Fr2AgAuCl6 [I4/mmm, #139] by r2SCAN+rVV10 → volume 29 Å³/atom